DFT-HSE06 predicts that La3Pt4Ge2 (C2/m) has a density of states within about 0.4 eV of the Fermi energy of 0.537 states/eV per atom.
HISS gives cubic molybdenum(IV) oxide (Fm3̄m) a magnetization M of 0.67 μB per atom.
DFT-HSE06 predicts that the (110) facet of cubic ZnRhSb (F4̄3m) (12.8 Å film) has a work function Φ of 4.58 eV.
DFT-r2SCAN gives the (001) facet of tetragonal Y₃PSb₂ (I4/mmm) (8.9 Å film) a specific surface energy of 0.47 J m-2.
DFT-PBEsol predicts that tetragonal GaAgPt₂ (P4/mmm) has a density of states within about 0.4 eV of the Fermi energy of 0.255 states/eV per atom.
DFT-r2SCAN predicts that a Cr substitutional on Cd in rhombohedral cadmium carbodiimide (R3̄m) (1 in 8) has a unit-cell edge length a of 3.512 Å, a cell parameter along the c axis of 14.50 Å, an average nearest-neighbor distance at the 6-coordinate dopant site of 2.226 Å and a relative variation of the volume per atom of -2.343 %.
r²SCAN+rVV10 predicts that a W substitutional on Mo in tetragonal CoRhMo₂ (P4/mmm) (1 in 16) has a density of states within about 0.4 eV of the Fermi energy of 0.630 states/eV per atom.
DFT-PBEsol predicts that the (110) facet of tetragonal Al₅Ni₂Pt₂Ru (P4mm) (6.4 Å film) (remark: doubtful) has a density of states within about 0.2 eV of the Fermi energy of 0.458 states/eV per atom.
PET-OMat-S (machine-learned potential) predicts that trigonal Ni₂Pt₂CoSi₄ (P3m1) (remark: without LO-TO splitting) has a highest Γ-point phonon frequency of 411 1/cm.
DFT-PBEsol gives the (010) facet of monoclinic In₂CdCu₂Se₅ (Cm) (4.1 Å film) an ionisation energy of 4.85 eV.
DFT-PBEsol gives a Zn substitutional on Al in tetragonal AlPd₃ (P4/mbm) (1 in 8) a density of states within about 0.4 eV of the Fermi energy of 0.680 states/eV per atom.
DFT-PBEsol gives Mg3HfIn4 (C2/m) a density of states within about 0.4 eV of the Fermi energy of 0.476 states/eV per atom.
mBEEF predicts that a Pb substitutional on Ga (4-fold site) in tetragonal Ga₄Ba (I4/mmm) (1 in 20) has a density of states within about 0.4 eV of the Fermi energy of 0.270 states/eV per atom.
HISS gives rhombohedral Hf₆NO (R3̄) a calculated E_gap of 0.00 eV.
DFT-r2SCAN gives a Zn substitutional on Ga in rhombohedral GaTa₂C (R3m) (25% Zn) a unit-cell edge length a of 3.084 Å, a cell parameter along the c axis of 20.67 Å, an average nearest-neighbor distance at the 13-coordinate dopant site of 2.993 Å and a relative variation of the volume per atom of 0.117 %.
RPA@r²SCAN gives tetragonal Mo₂AlTaNb₄ (P4/mmm) a ΔE_mix vs. Fm3̄m Nb₂AlMo and Fm3̄m Nb₂TaMo of -20.48 meV per atom.